Crystal, Space group, Functional, States at the Fermi level [per eV per atom]
V12ZnAl3, #47, r²SCAN, 1.02